First-principles data

bare tungsten(110), reaction SiMe2(nBu)(NMe2) → SiMe2(nBu)* + NMe2* (SiMe2(nBu)(NMe2) = butyl(dimethylamino)dimethylsilane), 1.13 nm² periodic slab, gas held at 10 Pa by transition-state theory on optB88-vdW//r²SCAN+rVV10 (remark: r2SCAN+rVV10 missed its lab check on sticking probabilities; a lower path may exist; crowded by its periodic images; the product can fall back, so it assumes a further step that takes 1 s; with estimated vibrations) → log10(r_net / s⁻¹) per site at 150 °C, competing reactions neglected 1.4, log10(r_net / s⁻¹) per site at 250 °C, competing reactions neglected -1.0, log10(r_net / s⁻¹) per site at 350 °C, competing reactions neglected -3.6, log10(r_net / s⁻¹) per site at 450 °C, competing reactions neglected -5.5
free-standing (001) slab of polar orthorhombic (Pca21) HfO2 with 6 cation layers, c as the polar axis, biaxial strain of +1.5%, OH⁻/H⁺ adsorbed on the positive/negative polar surfaces, 1 each per 27 Å² by r²SCAN+rVV10 (remark: not checked against measurements; sensitive to the arrangement of H; the k-mesh can miss a band edge) → bulk-referenced electron affinity (positive polarization face) 1.96 eV, depth of the bulk conduction band minimum below the vacuum level of the negative polar face 1.66 eV
isolated Ni atom on substrate-free 1H-MoS2 single layer with a through-thickness S divacancy, one S atom missing from each face at the same lateral site by RPBE on r²SCAN+rVV10 geometries (remark: the same calculation in r2SCAN+rVV10 missed its lab check; the top is a crossing of two electronic states) → transition-state energy relative to the isolated atom, for passage through the sheet -0.87 eV, energy at the through-sheet saddle point with respect to an adatom on the defect-free sheet 1.78 eV
gas-phase reaction PdCl2(tmeda) → PdCl2 + tmeda, tmeda: tetramethylethylenediamine by CCSD(T)//PBE0-D3(BJ) (remark: not checked against measurements; spin-orbit coupling is treated only roughly; a large T1 diagnostic) → BDE_298 359.6 kJ/mol
CsC8 [P6/mmm], r2SCAN lattice parameters and atomic positions by r²SCAN + SOC + Boltzmann transport with a constant relaxation time (remark: the same calculation in r2SCAN missed its lab check on Hall coefficients for a constant mean free path; so anisotropic that a polycrystal's value can lie far from the mean) → initial slope dρ_H/dB of the ordinary Hall resistivity for B ∥ a at 295 K (negative if electron-like) -5.03 ×10⁻¹⁰ m³/C, ordinary weak-field Hall coefficient at 295 K with the field along the c axis (negative for electron-like carriers) 2.55 ×10⁻¹⁰ m³/C, ordinary RH at 295 K (low-field limit, directional average, negative if electron-like) -2.50 ×10⁻¹⁰ m³/C
cubic Y2O3, N_O-V_Y complex, ground-state structure at each charge state q by HSE06 (remark: the supercell may bias an open shell's anisotropy; not checked against measurements) → lowest principal value of the force dipole tensor at defect charge q = 0 (positive when it dilates the crystal) -3.3 eV, middle principal value of the elastic dipole tensor Pij at q = 0 (positive = expands the crystal) 7.8 eV, maximum eigenvalue of the elastic dipole tensor Pij for q = 0 (positive = expansive) 8.9 eV
Zn/Si co-doped rocksalt GaN with 4.17% Zn and 4.17% Si on the cation sites, unstressed, disorder represented by a single Ga44Zn2Si2N48 quasirandom cell by r²SCAN+rVV10 (remark: not checked against measurements) → a-axis lattice parameter 4.203 Å
epsilon-InAu3, r2SCAN cell and atomic positions, with b > c > a by r2SCAN → ballistic conductance per unit area across the (001) plane 0.723 ×10¹⁵ S/m², ballistic conductance per unit area across the (100) plane 0.833 ×10¹⁵ S/m², ballistic conductance per unit area across the (010) plane 0.808 ×10¹⁵ S/m², ballistic conductance per unit area across the (110) plane 0.843 ×10¹⁵ S/m², ballistic conductance per unit area across the (101) plane 0.807 ×10¹⁵ S/m², ballistic conductance per unit area across the (011) plane 0.771 ×10¹⁵ S/m²
SiO2 on Si(001) (model 3), O atom (bonded to 2 Si at 1.61 Å with an angle of 144°; 5.7 Å into the amorphous SiO2 from the interface) in a stack by HSE06 (remark: one small model of the interface) → q_IAO(O) in the ground state -0.93 e
aqueous reaction SiF(NH2)2(N(SiH3)2) + H3PO4 → SiF(NH2)2(OP(O)(OH)2) + SiH3(NHSiH3), undissociated solutes at 1 mol L⁻¹ in pure water, no explicit solvent molecules by ωB97M-V/C-PCM//B3LYP-D4 (remark: checked against only a few measurements) → free-energy change ΔG from reactants to products at 25 °C -34.2 kJ/mol
gas-phase ion-pair dissociation e⁻ + SnO(OH) → Sn(OH)⁺ + O⁻ + e⁻ by ωB97M-V//ωB97X-D3(BJ) (remark: not checked against measurements) → thermochemical threshold at 0 K 8.75 eV
clean CoSi2(111) surface with Si–Co–Si trilayer termination, F atom (in F4Mo; bonded to Mo, and to Si of the surface) of reacted MoF6 (split into F4Mo (on Co and Si) and 2 × F (on Si)), coverage 0.91 × 10¹⁴ cm⁻² by PBEsol ΔSCF on r²SCAN+rVV10 geometries (remark: its lab check passed, but had no case like this; other products may be lower) → F 1s core-level binding energy (CLBE, Fermi-level reference, aligned to one measured peak) 685.63 eV